DFT results

We ran RPBE on boundary diffusion of In in fcc Rh along the Σ11 (113)[11̄0] symmetric tilt boundary (remark: the same calculation in r2SCAN missed its lab check) and found that its ΔE_seg (reference: most stable solute site in bulk Rh, negative = segregation favored) is -0.34 eV.